formula	space group	method	remark	formation energy [eV/atom]	measured
BaCO3	Imm2	DFT-PBEsol	-	-2.30	BaCO3 (witherite, Pnma): formation enthalpy -1216.3 kJ/mol (298 K)
hexagonal MgBa5	No. 189	DFT-r2SCAN	-	0.07	-
monoclinic Tl2LaAcSeS3	No. 6	DFT-r2SCAN	-	-1.73	-
tetragonal Ga2RbCsO4	No. 82	r²SCAN+D4	-	-2.02	-
beta-TaNO	P21/c	DFT (LDA)	doubtful: it includes the strain energy of another functional's geometry	-2.34	-
cubic AgLiMg2	No. 225	BLYP	-	-0.28	-
W3Mn	Cmmm	SevenNet-l3i5 (machine-learned potential)	doubtful: it relaxed to a cell whose proportions differ from the given one's by over 8%	0.08	-
monoclinic Sb4Te4I3Cl	No. 8	PET-OMat-S+D3(BJ) (machine-learned potential)	-	-0.43	-
trigonal C2GeSi5	No. 156	PET-OMat-S (machine-learned potential)	-	0.28	-
tetragonal lithium telluride	No. 129	SG4	-	-0.94	Li2Te (Fm-3m): formation enthalpy -355.64 kJ/mol (298.15 K)
tetragonal Ca4GeAs	No. 123	BEEF-vdW	-	-0.76	-
HfAuCu4	F-43m	DFT-PBEsol	-	-0.29	-